{"compound": "La7Rh5In6Ge3", "space_group": "P-6", "method": "r2SCAN", "mean Bader charge on lanthanum atoms [e]": 1.44, "mean Bader charge on rhodium atoms [e]": -1.18, "mean Bader charge on indium atoms [e]": -0.22, "mean Bader charge on germanium atoms [e]": -0.95}
{"compound": "Ba3Sr2LaTe6", "space_group": "C2/m", "method": "r2SCAN+rVV10", "DOS at the Fermi level (SOC included) [per eV per atom]": 0.24}
{"compound": "Ca3CdS4", "space_group": "P4/mmm", "method": "r2SCAN", "mean Bader atomic volume of calcium [Å3]": 13.1, "mean Bader atomic volume of cadmium [Å3]": 17.6, "mean Bader atomic volume of sulfur [Å3]": 30.6}
{"compound": "Na6MnI2Br6", "space_group": "Fm-3m", "method": "HSE06", "largest sphere-integrated Mn moment magnitude [Bohr magnetons]": 4.60}
{"compound": "CoRhPd4", "space_group": "C2/m", "method": "r2SCAN", "magnetic moment [Bohr magnetons per atom]": 0.8}
{"compound": "Sc12Pt6Bi", "space_group": "Im-3", "method": "r2SCAN", "mean Bader charge on scandium atoms [e]": 1.31, "mean Bader charge on platinum atoms [e]": -2.23, "mean Bader charge on bismuth atoms [e]": -2.19}
{"compound": "palladium bromide (PdBr2)", "space_group": "C2/c", "method": "r2SCAN+rVV10", "energy offset between the first and second valence bands [eV]": 0.21}
{"compound": "CuGe3P4", "space_group": "Pmn21", "method": "r2SCAN", "Cu 3d projected DOS at the Fermi level (states/eV per Cu atom)": 0.026, "Ge 4s projected DOS at the Fermi level (states/eV per Ge atom)": 0.064, "Ge 4p projected DOS at the Fermi level (states/eV per Ge atom)": 0.091, "P 3p projected DOS at the Fermi level (states/eV per P atom)": 0.086}